Simulation summary

| crystal | symmetry | case | method | remark | result |
|---|---|---|---|---|---|
| Si(110), with one H on each top Si atom | - | reaction Si-H* + SnCl4 → Si-Cl* + SnHCl3, 1.25 nm² cell | HSE06-D3(BJ)//r2SCAN+rVV10 | not checked against measurements | reaction energy (from the separated reactants to the adsorbed products) -0.64 eV; reaction energy (from the separated reactants to the separated products) -0.25 eV; desorption energy of the gaseous product 0.39 eV |
| amorphous InGaZnO4 (cooled at 270 K/ps) | - | nearest metal to an H on metal at an O vacancy holding one H (charge -1; with two electrons trapped on metals) | r2SCAN ΔSCF | not checked against measurements; a learned potential made the glass; most sites may ionize in a larger cell; most sites include a lasting rearrangement of the glass; most sites are probably less stable than at charge +1 | scatter (1σ) of the core-level Zn 2p binding-energy shift (over 7 sites where that is Zn) 0.22 eV |
| PbH(g) + e⁻ → Pb(g) + H⁻(g) | - | - | ωB97M-V//ωB97X-D3(BJ) | not checked against measurements; an atom's spin-orbit lowering may be too small | thermochemical threshold energy at 0 K 1.22 eV |
| Mg-doped InGaZnO4 (R3m, 6.25% of Zn sites, 7.7×10²⁰ cm⁻³) | - | crystal with separate Ga and Zn layers, neutral dopants in a periodic supercell, undoped r2SCAN lattice parameters, without SOC | LAK on r2SCAN geometries | the same calculation in HSE06 missed its lab check | calculated change in the band gap on doping (between the host-like band edges) 0.056 eV |
| α-quartz O2Si | P3221, no. 154 | Cr_Si, net spin moment: 2 μB for charge 0, 3 μB for charge -1 | r2SCAN | - | mass-weighted displacement ΔQ between the charge states (0/-1) 3.90 amu^½ Å; largest displacement of an atom between the charge states (0/-1) 0.35 Å |
| bare Cu(111) | - | SiH4 adsorbed, 0.88 nm² cell | r2SCAN+rVV10 | - | shortest distance from the molecule's Si to the surface's Cu 2.35 Å; shortest distance from the molecule's H to the surface's Cu 1.61 Å; elongation of the molecule's most stretched Si-H bond on adsorption 14 %; net Bader charge of the adsorbed molecule -0.09 e |
| the gas-phase dissociative electron attachment e⁻ + SiH2(iBu) → SiH(iBu) + H⁻ | - | - | PBE0-D3(BJ)//ωB97X-D3(BJ) | not checked against measurements | thermochemical threshold energy at 0 K 2.36 eV |
| non-polar Pbcn phase of HfO2 with 9.38% of the cations replaced by Pb and 4.69% of the O sites vacant for charge compensation | - | zero stress, one Hf29Pb3O61 special quasirandom structure (SQS) | r2SCAN+rVV10 | - | effective coordination number of Pb 5.0; mean bond length of Pb 2.394 Å; effective coordination number of Hf 5.6; mean bond length of Hf 2.073 Å; effective coordination number of O 2.8; mean bond length of O 2.081 Å |
| 180° domain wall on (010) in polar orthorhombic (Pca21) ZrO2 | - | with the tetragonal pattern reversed and the polar layers in register, which is locally Pbca, strained across the polar axis by 0% along a and +1.5% along b | HSE06 on r2SCAN+rVV10 geometries | not checked against measurements | wall energy 12.9 mJ/m²; barrier for the whole wall to move one step (with oxygen staying in its cation tetrahedron) 451.9 mJ/m² |
| GaN | - | (V_Ga–H_i) defect complex, charge +1, spin 3/2, about Cs symmetry, nucleus: Ga with 4 N at 1.93 to 1.94 Å, 1.94 Å from the atom with the most spin, mean of 2 alike, the higher in isotropic coupling's size of 2 such | PBEsol on HSE06 geometries | a state with opposed spins is lower; the ground state is unsure | quadrupole coupling eQVzz/h of ⁶⁹Ga 9.45 MHz; net spin on the atom (in its Voronoi cell) -0.001 electrons |
| titanium at the Σ5 (310)[001] symmetric tilt grain boundary in bcc molybdenum | - | solute concentration at the boundary of 1 atom/0.78 nm² | PBEsol | only its sign in r2SCAN was checked against measurements | Rice-Wang change in the work of separation per solute atom (negative if embrittling) (solute at its most stable site on either fracture surface) -0.47 eV |
| OsSi | Pm-3m, no. 221 | r2SCAN-optimized geometry | PBEsol + Boltzmann transport with a constant relaxation time | the same calculation in r2SCAN missed its lab check on Hall coefficients for a constant mean free path; the mean Hall coefficient's sign depends on the scattering that is assumed | ordinary weak-field Hall coefficient at 295 K (negative if electron-like) -0.286 ×10⁻¹⁰ m³/C |
| the reactant complex of the gas-phase insertion NbI5 + SiH2 → Nb(SiH2I)I4 | - | singlet | ωB97M-V//ωB97X-D3(BJ) | not checked against measurements | enthalpy at 298 K relative to the separated reactants -131.0 kJ/mol |
| Si impurity at the coincidence-matched Cu(111)/Ta(110) (bcc) heterointerface | - | area per solute 0.78 nm², surface cell ratio 14:10, relative rotation 10.2°, residual Ta strain 3.1% / -2.7% | PBEsol | the same calculation in r2SCAN missed its lab check; an idealized interface, with no sites tried inside the Ta; the conductor would break within itself first | Rice-Wang change in the work of separation per solute atom (negative if embrittling) (solute on the Ta fracture surface) 0.20 eV |
| TiN(111) with a full O layer on the sites of the next N layer and one third of the O terminated by H, versus amorphous SiO2 (4.1 OH/nm²) | - | initial uptake of tricarbonyl(trimethylenemethane)ruthenium with no inhibitor, precursor pressure of 10 Pa | transition-state theory on r2SCAN+rVV10 (no better than guessing on published processes) | this method missed its lab check on sticking probabilities; first steps on ideal surfaces, not a film's selectivity; one patch of a glass that a learned potential made; the reference surface relaxed to a lower form; the slab has a lower form; this approach missed its lab check on selectivity; uptake on oxidised TiN may be too low | log10 of the uptake rate on oxidised TiN over that on SiO2 (150 °C) -7.5 |
| two-atom system of uncharged Kr and Tc in free space | - | Kr → Tc (at rest), vs. E_lab, classical scattering on the repulsive part of V(r), lowest state found | scalar-relativistic r2SCAN | not checked against measurements | nuclear stopping cross section (at 186 eV) 441 eV Å²; nuclear stopping cross section (at 557 eV) 836 eV Å²; nuclear stopping cross section (at 1856 eV) 1500 eV Å²; nuclear stopping cross section (at 5568 eV) 2350 eV Å² |
| otherwise H-passivated 4H-SiC(000-1) surface with bilayer-high steps | - | reaction Si2H6(g) → SiH3* + SiH3* (dissociative adsorption) at two neighbouring atoms of a step's edge (bare Si and bare Si), 2.62 nm² simulation cell | r2SCAN+rVV10 | - | length of the new Si-Si bond in the product (shorter of two) 2.39 Å; length of the new Si-Si bond in the product (longer of two) 2.40 Å |
| bare (100) face of TiN | - | MoOF4 adsorbed on a full inhibitor layer of butanethiol (bound by BuSH → C4H9S* + ½ H2; 5.6 per nm²), 1.78 nm² periodic slab model | optB88-vdW//r2SCAN+rVV10 | not checked against measurements; its electronic state is in doubt; the adsorbed precursor is ionized, so this holds only at about one per cell; the reference layer relaxed to a lower form | molecular adsorption energy (negative if bound) -0.74 eV |
| bare W(110) slab | - | surface W atom (bonded to 10 W, and to O of the adsorbate; level with the adsorbate-free surface's top heavy atom; one of 2 alike) beside reacted MoOCl4 (split into Cl2Mo (on W), O (on W) and 2 × Cl (on W)), 0.88 nm⁻² coverage | RPBE ΔSCF on r2SCAN+rVV10 geometries | its lab check passed, but had no case like this; other products may be lower | core-level W 4f7/2 binding energy (from the Fermi level, calibrated to one measured line) 31.41 eV; core-level W 4f7/2 binding-energy shift (relative to the substrate's own line) 0.02 eV |
| ZrSiO4 | I41/amd | Ir on Zr's site | r2SCAN | - | Bader charge of the Ir atom (defect charge +2) 2.27 e; Bader charge of the Ir atom (defect charge +1) 2.13 e; Bader charge of the Ir atom (defect charge 0) 1.89 e; Bader charge of the Ir atom (defect charge -1) 1.56 e; Bader charge of the Ir atom (defect charge -3) 0.54 e |
| gaseous ScH(NHMe)2 | - | name: hydridobis(methylamido)scandium | ωB97X-D3(BJ) | - | Sc-H distance (center to ligand) 1.865 Å; Sc-N distance (center to ligand) 1.977 Å; H-Sc-N angle 119 degrees; N-Sc-N angle 122 degrees |
| intermediate in the aqueous cleavage of the Si-Si bond of Si(GeH3)2(OH)-SiH3 (a cluster model of SiGe) by water | - | 3 further explicit waters, in pure water, direct path with no adduct; at this point: with the bond broken and a new group on the center | ωB97M-V/SMD//B3LYP-D4 | - | intrinsic atomic orbital charge on the central Si 1.09 e; intrinsic atomic orbital charge on the leaving Si -0.19 e |
| amorphous Al2O3 with 7.2 OH per nm² | - | reaction [CH3O3S]* + MoO2Cl2 → Cl* + [CH3O3S]MoO2Cl at a full inhibitor layer of methanesulfonic acid (bound by MeSO3H + OH* → CH3SO3* + H2O; 3.6 per nm²), less one molecule per cell,, 1.11 nm² cell, gas at 10 Pa | transition-state theory on HSE06-D3(BJ)//r2SCAN+rVV10 | not checked against measurements; one patch of a glass that a learned potential made; the slab has a lower form; with estimated vibrations | log10 of the net rate per site in s⁻¹, ignoring competing reactions (250 °C) -5.2; log10 of the net rate per site in s⁻¹, ignoring competing reactions (400 °C) -4.0; log10 of the net rate per site in s⁻¹, ignoring competing reactions (550 °C) -3.4 |
| a-In2O3 | - | O atom (bonded to 4 In; 3.25 Å from the defect) at an O vacancy holding two H (charge +2; as one H on metal and a hydroxyl; the missing O was bonded to 4 In; nearest metals In at 2.0 Å, In at 2.1 Å, In at 2.7 Å, In at 2.8 Å and In at 3.8 Å) | r2SCAN | not checked against measurements; a learned potential made the glass; without the cell's charged background, about 0.2 eV higher per unit of positive charge; with the core hole its sign may differ | initial-state O 1s binding-energy shift (relative to its element's mean in the defect-free film) 0.10 eV; initial-state O 1s binding-energy shift (relative to the same atom without the defect) 0.01 eV |
| a-In–Ga–Zn–O with cation ratio In:Ga:Zn = 1:2:1 | - | In atom (bonded to 6 O; 3.78 Å from the defect) at an O vacancy holding one H (charge -1; as H on metal; the missing O was bonded to 3 In and 1 Ga; nearest metals Ga at 2.3 Å, In at 2.3 Å, In at 2.4 Å, In at 2.5 Å and Zn at 3.1 Å) | r2SCAN | such values missed their lab check, which had only other elements; a learned potential made the glass; it may ionize in a larger cell; metals trap two of the electrons, and in HSE06 such forms are almost never as stable as charge +1; includes a lasting rearrangement of the glass; the sign means little, as η is near 1 | quadrupole coupling C_Q of ¹¹⁵In 216 MHz; field-gradient asymmetry η 0.92 |
| gaseous MoOCl4⁺ | - | doublet, cation of: tetrachlorooxomolybdenum | ωB97X-D3(BJ) | - | largest Cl-Mo-O angle 106 degrees |
| rutile O2Ti | - | Ga_Ti | HSE06 | - | distance from the Ga atom to its nearest neighbour, O (charge +1) 1.86 Å; displacement of the Ga atom from the lattice site (charge +1) 0.28 Å; distance from the Ga atom to its nearest neighbour, O (charge -1) 1.98 Å; displacement of the Ga atom from the lattice site (charge -1) 0.00 Å |
| RP-phase Sr3Ti2O7 co-doped with 1 La at the Sr site and 1 Al at the Ti site per 2 f.u. | - | lowest arrangement found, stress-free, space group Amm2 | DD-PBE0 on r2SCAN+rVV10 geometries | not checked against measurements | calculated band gap 3.75 eV |
| Ti2InN | P63/mmc | r2SCAN structure | HSE06 | - | ballistic conductance per area (across the (0001) plane) 0.475 ×10¹⁵ S/m²; ballistic conductance per area (across the (10-10) plane) 0.400 ×10¹⁵ S/m²; ballistic conductance per area (across the (11-20) plane) 0.400 ×10¹⁵ S/m²; ballistic conductance per area (across the (10-11) plane) 0.409 ×10¹⁵ S/m² |
| formation of MoO(HCl)(NH2)Cl3* from MoO(NH3)Cl4* on the Mo/N-terminated (001) surface of β-Mo2N | - | - | rev-vdW-DF2 | - | N-H distance in the transition state (breaking bond) 1.63 Å; Cl-H distance in the transition state (forming bond) 1.40 Å; magnitude of the transition state's imaginary frequency (rigid slab) 142 cm-1; net Bader charge on the adsorbate in the transition state -2.01 e; zero-point correction to the forward barrier -0.16 eV |
| Al3Li | Pm-3m | interstitial O | PBEsol + defect scattering theory | not checked against measurements | residual resistivity in the dilute limit 6.98 μΩ cm per at.% |
| gaseous Ti(C5Me5)2(NH2) | - | from the crystal with space group P21/c, 4 formula units per primitive cell | rev-vdW-DF2 | - | dipole moment 0.35 D; mean Ti-N bond length 1.955 Å; mean Ti-C bond length 2.390 Å |